Simulation summary

solid C6H16F4N2Si (SMILES C[N+]1(C)CC[N+](C)(C)[Si-2]1(F)(F)(F)F), molecular crystal, space group P21, 2 formula units per primitive cell; r²SCAN+rVV10//rev-vdW-DF2 (remark: the same calculation in rev-vdW-DF2 missed its lab check on differences between like compounds); static sublimation energy (no vibrations) 137.2 kJ/mol; sublimation enthalpy at 298 K 130.6 kJ/mol
solid Ru(tmeda)(acac)2, molecular crystal, space group P-1, 2 formula units per primitive cell; PBE0-D4//rev-vdW-DF2 (remark: the same calculation in rev-vdW-DF2 missed its lab check on differences between like compounds); static sublimation energy (no vibrations) 112.9 kJ/mol; sublimation enthalpy at 298 K (estimated as the static energy minus 2RT) 107.9 kJ/mol; D4 dispersion part of the static sublimation energy 129.3 kJ/mol
solid Nb(C7H7)(C5H4Me) (C7H7 has SMILES C1=CC=C[CH-]C=C1), molecular crystal, space group P21/c, 4 formula units per primitive cell, hypothetical packing copied from the Ta analogue; PBE0-D4//rev-vdW-DF2 (remark: the same calculation in rev-vdW-DF2 missed its lab check on differences between like compounds); static sublimation energy (no vibrations) 89.9 kJ/mol; sublimation enthalpy at 298 K (estimated as the static energy minus 2RT) 85.0 kJ/mol; D4 dispersion part of the static sublimation energy 92.3 kJ/mol
solid W(C4H7)(C5H5)(CO)2 (C4H7 has SMILES C=C([CH2-])C), molecular crystal, space group P21/c, 4 formula units per primitive cell, hypothetical packing copied from the Cr analogue; r²SCAN-D4//rev-vdW-DF2 (remark: the same calculation in rev-vdW-DF2 missed its lab check on differences between like compounds); static sublimation energy (no vibrations) 98.8 kJ/mol; sublimation enthalpy at 298 K (estimated as the static energy minus 2RT) 93.9 kJ/mol; D4 dispersion part of the static sublimation energy 53.0 kJ/mol
solid Al(C3H9As)Cl3 (C3H9As has SMILES C[As](C)C), molecular crystal, space group P21/m, 2 formula units per primitive cell, hypothetical packing copied from the Ga analogue; r²SCAN+rVV10//rev-vdW-DF2 (remark: the same calculation in rev-vdW-DF2 missed its lab check on differences between like compounds); static sublimation energy (no vibrations) 106.9 kJ/mol; sublimation enthalpy at 298 K 101.5 kJ/mol
crystalline Mg(C7H17N)(C5H5)2 (C7H17N SMILES: CC(C)C(N)C(C)C), molecular crystal, space group C2/c, 4 formula units per primitive cell; r²SCAN-D4//rev-vdW-DF2 (remark: the same calculation in rev-vdW-DF2 missed its lab check on differences between like compounds); static sublimation energy (no vibrations) 118.6 kJ/mol; sublimation enthalpy at 298 K (estimated as the static energy minus 2RT) 113.6 kJ/mol; D4 dispersion part of the static sublimation energy 68.1 kJ/mol
sublimation 1/2 Ga2(OSiMe3)2Cl4(s) → GaC3Cl2H9OSi(g), molecular crystal, space group P21/c, 2 formula units per primitive cell, hypothetical packing copied from the Al analogue; rev-vdW-DF2 (remark: this method missed its lab check on differences between like compounds; this functional's sublimation energies depend on the pseudopotentials); static sublimation energy (no vibrations) 161.8 kJ/mol; sublimation enthalpy at 298 K 156.5 kJ/mol
solid Ga(C3H9Sb)Cl3 (C3H9Sb has SMILES [CH3][Sb]([CH3])[CH3]), molecular crystal, space group Pnma, 4 formula units per primitive cell; rev-vdW-DF2 (remark: this method missed its lab check on differences between like compounds; this functional's sublimation energies depend on the pseudopotentials); static sublimation energy (no vibrations) 124.0 kJ/mol; sublimation enthalpy at 298 K 117.8 kJ/mol; energy to separate the crystal into unrelaxed molecules 142.1 kJ/mol; energy change of a free molecule on relaxing from its shape in the crystal -18.2 kJ/mol
solid Al2(tBu)4(N2H4)(N2H2), molecular crystal, space group C2/c, 2 formula units per primitive cell; PBE0-D4//rev-vdW-DF2 (remark: the same calculation in rev-vdW-DF2 missed its lab check on differences between like compounds); static sublimation energy (no vibrations) 169.3 kJ/mol; sublimation enthalpy at 298 K (estimated as the static energy minus 2RT) 164.4 kJ/mol; D4 dispersion part of the static sublimation energy 132.7 kJ/mol
solid Ru(C18H30)(cod) (C18H30 has SMILES CCc1c(CC)c(CC)c(CC)c(CC)c1CC), molecular crystal, space group P-1, 2 formula units per primitive cell; r²SCAN+rVV10//rev-vdW-DF2 (remark: the same calculation in rev-vdW-DF2 missed its lab check on differences between like compounds); static sublimation energy (no vibrations) 154.6 kJ/mol; sublimation enthalpy at 298 K (estimated as the static energy minus 2RT) 149.7 kJ/mol
solid Mg(thd)2(tmeda), molecular crystal, space group P21/c, 4 formula units per primitive cell, an ordered model of a disordered crystal; PBE0-D4//rev-vdW-DF2 (remark: the same calculation in rev-vdW-DF2 missed its lab check on differences between like compounds); static sublimation energy (no vibrations) 111.9 kJ/mol; sublimation enthalpy at 298 K (estimated as the static energy minus 2RT) 106.9 kJ/mol; D4 dispersion part of the static sublimation energy 137.2 kJ/mol
sublimation 1/2 Sn2(OiPr)2Cl2(s) → SnC3ClH7O(g), molecular crystal, space group P21/c, 2 formula units per primitive cell; r²SCAN+rVV10//rev-vdW-DF2 (remark: the same calculation in rev-vdW-DF2 missed its lab check on differences between like compounds; the molecule's bonding changes as it leaves the crystal); static sublimation energy (no vibrations) 162.8 kJ/mol; sublimation enthalpy at 298 K 157.9 kJ/mol
solid Ir(C15H26P)(CO) (C15H26P has SMILES CCP(CC)CC[c-]1c(C)c(C)c(C)c1C), molecular crystal, space group P21/c, 4 formula units per primitive cell; r²SCAN+rVV10//rev-vdW-DF2 (remark: the same calculation in rev-vdW-DF2 missed its lab check on differences between like compounds); static sublimation energy (no vibrations) 140.0 kJ/mol; sublimation enthalpy at 298 K (estimated as the static energy minus 2RT) 135.0 kJ/mol
solid C4H16B2N2 (SMILES C[N+]1(C)[BH2-][N+](C)(C)[BH2-]1), molecular crystal, space group P-1, 1 formula unit per primitive cell; r²SCAN-D4//rev-vdW-DF2 (remark: the same calculation in rev-vdW-DF2 missed its lab check on differences between like compounds); static sublimation energy (no vibrations) 65.5 kJ/mol; sublimation enthalpy at 298 K 60.4 kJ/mol; D4 dispersion part of the static sublimation energy 37.1 kJ/mol
sublimation Zn2(C9H18NO)2(Et)2(s) → Zn2(C9H18NO)2(Et)2(g) (C9H18NO has SMILES CC1(C)CCCC(C)(C)N1[O-]), molecular crystal, space group C2/c, 2 formula units per primitive cell; rev-vdW-DF2 (remark: this method missed its lab check on differences between like compounds; this functional's sublimation energies depend on the pseudopotentials); static sublimation energy (no vibrations) 149.9 kJ/mol; sublimation enthalpy at 298 K (estimated as the static energy minus 2RT) 145.0 kJ/mol; energy to separate the crystal into unrelaxed molecules 154.0 kJ/mol; energy change of a free molecule on relaxing from its shape in the crystal -4.0 kJ/mol
solid Ga(C8H20N3)H2 (C8H20N3 has SMILES CN(C)CC[N-]CCN(C)C), molecular crystal, space group Pbcn, 4 formula units per primitive cell; r²SCAN+rVV10//rev-vdW-DF2 (remark: the same calculation in rev-vdW-DF2 missed its lab check on differences between like compounds); static sublimation energy (no vibrations) 90.7 kJ/mol; sublimation enthalpy at 298 K (estimated as the static energy minus 2RT) 85.7 kJ/mol
solid Ge2H6S (SMILES [GeH3][S][GeH3]), molecular crystal, space group Pbcn, 8 formula units per primitive cell, hypothetical packing copied from the Si analogue; rev-vdW-DF2 (remark: this method missed its lab check on differences between like compounds; this functional's sublimation energies depend on the pseudopotentials); static sublimation energy (no vibrations) 57.5 kJ/mol; sublimation enthalpy at 298 K 52.3 kJ/mol; energy to separate the crystal into unrelaxed molecules 59.7 kJ/mol; energy change of a free molecule on relaxing from its shape in the crystal -2.2 kJ/mol
solid Zr(C8H11)2Cl2 (C8H11 has SMILES Cc1c[c-](C)cc1C), molecular crystal, space group C2/c, 2 formula units per primitive cell; r²SCAN-D4//rev-vdW-DF2 (remark: the same calculation in rev-vdW-DF2 missed its lab check on differences between like compounds); static sublimation energy (no vibrations) 119.0 kJ/mol; sublimation enthalpy at 298 K (estimated as the static energy minus 2RT) 114.1 kJ/mol; D4 dispersion part of the static sublimation energy 71.1 kJ/mol
sublimation 2 Al(C7H18N2)H3(s) → Al2C14H42N4(g) (C7H18N2 has SMILES CN(C)CCCN(C)C), chain structure, space group Pbca, 8 formula units per primitive cell; r²SCAN+rVV10//rev-vdW-DF2 (remark: the same calculation in rev-vdW-DF2 missed its lab check on differences between like compounds); static sublimation energy (no vibrations) 176.5 kJ/mol; sublimation enthalpy at 298 K (estimated as the static energy minus 2RT) 171.6 kJ/mol
sublimation 1/2 Al2(NMe2)4(Me)2(s) → AlC5H15N2(g), molecular crystal, space group P21/c, 4 formula units per primitive cell, hypothetical packing copied from the Ga analogue, an ordered model of a disordered crystal; r²SCAN-D4//rev-vdW-DF2 (remark: the same calculation in rev-vdW-DF2 missed its lab check on differences between like compounds); static sublimation energy (no vibrations) 160.1 kJ/mol; sublimation enthalpy at 298 K (estimated as the static energy minus 2RT) 155.1 kJ/mol
solid Zr(C5H5)2Cl2, molecular crystal, space group P-1, 4 formula units per primitive cell; r²SCAN-D4//rev-vdW-DF2 (remark: the same calculation in rev-vdW-DF2 missed its lab check on differences between like compounds); static sublimation energy (no vibrations) 98.5 kJ/mol; sublimation enthalpy at 298 K 93.2 kJ/mol; D4 dispersion part of the static sublimation energy 50.5 kJ/mol
solid C8H24GeN4O4 (SMILES CN(C)[O][Ge]([O]N(C)C)([O]N(C)C)[O]N(C)C), molecular crystal, space group P-1, 2 formula units per primitive cell; PBE0-D4//rev-vdW-DF2 (remark: the same calculation in rev-vdW-DF2 missed its lab check on differences between like compounds); static sublimation energy (no vibrations) 92.8 kJ/mol; sublimation enthalpy at 298 K (estimated as the static energy minus 2RT) 87.9 kJ/mol; D4 dispersion part of the static sublimation energy 99.8 kJ/mol
solid C11H23ClGeN2 (SMILES CC(C)[N]1C(C(C)(C)C)=[N+](C(C)C)[Ge-]1[Cl]), molecular crystal, space group C2/c, 4 formula units per primitive cell, an ordered model of a disordered crystal; r²SCAN+rVV10//rev-vdW-DF2 (remark: the same calculation in rev-vdW-DF2 missed its lab check on differences between like compounds); static sublimation energy (no vibrations) 112.0 kJ/mol; sublimation enthalpy at 298 K (estimated as the static energy minus 2RT) 107.0 kJ/mol
solid Bi(Me)3, molecular crystal, space group P-1, 2 formula units per primitive cell; rev-vdW-DF2 (remark: this method missed its lab check on differences between like compounds; this functional's sublimation energies depend on the pseudopotentials); static sublimation energy (no vibrations) 48.0 kJ/mol; sublimation enthalpy at 298 K 43.7 kJ/mol; energy to separate the crystal into unrelaxed molecules 50.0 kJ/mol; energy change of a free molecule on relaxing from its shape in the crystal -2.1 kJ/mol
solid Sn(OCH2tBu)2, molecules joined by long bonds, space group P1, 2 formula units per primitive cell; rev-vdW-DF2 (remark: this method missed its lab check on differences between like compounds; the molecule's bonding changes as it leaves the crystal; this functional's sublimation energies depend on the pseudopotentials); static sublimation energy (no vibrations) 171.1 kJ/mol; sublimation enthalpy at 298 K 167.1 kJ/mol; energy to separate the crystal into unrelaxed molecules 229.9 kJ/mol; energy change of a free molecule on relaxing from its shape in the crystal -58.8 kJ/mol
sublimation La2(C4H14NSi2)6(s) → La2(C4H14NSi2)6(g) (C4H14NSi2 has SMILES C[SiH](C)[N-][SiH](C)C), molecular crystal, space group P-1, 2 formula units per primitive cell; PBE0-D4//rev-vdW-DF2 (remark: the same calculation in rev-vdW-DF2 missed its lab check on differences between like compounds); static sublimation energy (no vibrations) 172.6 kJ/mol; sublimation enthalpy at 298 K 170.5 kJ/mol; D4 dispersion part of the static sublimation energy 213.9 kJ/mol
solid Os(tfac)2(CO)2, molecular crystal, space group P-1, 2 formula units per primitive cell, hypothetical packing copied from the Ru analogue, an ordered model of a disordered crystal; r²SCAN+rVV10//rev-vdW-DF2 (remark: the same calculation in rev-vdW-DF2 missed its lab check on differences between like compounds); static sublimation energy (no vibrations) 122.0 kJ/mol; sublimation enthalpy at 298 K (estimated as the static energy minus 2RT) 117.1 kJ/mol
solid Sc(C8H17N2)3 (C8H17N2 has SMILES CC[N-]C(C)=NC(C)(C)C), molecular crystal, space group P21/c, 4 formula units per primitive cell, hypothetical packing copied from the Gd analogue; r²SCAN-D4//rev-vdW-DF2 (remark: the same calculation in rev-vdW-DF2 missed its lab check on differences between like compounds); static sublimation energy (no vibrations) 125.5 kJ/mol; sublimation enthalpy at 298 K (estimated as the static energy minus 2RT) 120.5 kJ/mol; D4 dispersion part of the static sublimation energy 96.0 kJ/mol
solid C8H18Br4Si2 (SMILES CC(C)(C)[Si](Br)(Br)[Si](Br)(Br)C(C)(C)C), molecular crystal, space group P-1, 1 formula unit per primitive cell; PBE0-D4//rev-vdW-DF2 (remark: the same calculation in rev-vdW-DF2 missed its lab check on differences between like compounds); static sublimation energy (no vibrations) 93.5 kJ/mol; sublimation enthalpy at 298 K 89.7 kJ/mol; D4 dispersion part of the static sublimation energy 106.1 kJ/mol
solid Ru(C5Me5)(S2CNMe2)(CO), molecular crystal, space group P-1, 4 formula units per primitive cell; rev-vdW-DF2 (remark: this method missed its lab check on differences between like compounds; this functional's sublimation energies depend on the pseudopotentials); static sublimation energy (no vibrations) 135.1 kJ/mol; sublimation enthalpy at 298 K (estimated as the static energy minus 2RT) 130.2 kJ/mol; energy to separate the crystal into unrelaxed molecules 141.3 kJ/mol; energy change of a free molecule on relaxing from its shape in the crystal -6.2 kJ/mol
solid Ti(O2CtBu)3(OtBu), molecular crystal, space group P21, 2 formula units per primitive cell; PBE0-D4//rev-vdW-DF2 (remark: the same calculation in rev-vdW-DF2 missed its lab check on differences between like compounds); static sublimation energy (no vibrations) 116.2 kJ/mol; sublimation enthalpy at 298 K (estimated as the static energy minus 2RT) 111.2 kJ/mol; D4 dispersion part of the static sublimation energy 125.6 kJ/mol
solid Mg(tmeda)(hfac)2, molecular crystal, space group C2/c, 2 formula units per primitive cell; rev-vdW-DF2 (remark: this method missed its lab check on differences between like compounds; this functional's sublimation energies depend on the pseudopotentials); static sublimation energy (no vibrations) 121.9 kJ/mol; sublimation enthalpy at 298 K (estimated as the static energy minus 2RT) 117.0 kJ/mol; energy to separate the crystal into unrelaxed molecules 126.2 kJ/mol; energy change of a free molecule on relaxing from its shape in the crystal -4.2 kJ/mol